Computed values

wurtzite GaN in P6_3mc, #186 (ε_biax = +1.5% in the (0001) plane, all other strains zero) was studied in PBE0@PBE, where its computed smallest direct gap equals 3.332 eV. Experiment gives unstrained GaN (2H, P63mc) a band gap of 3.4 eV.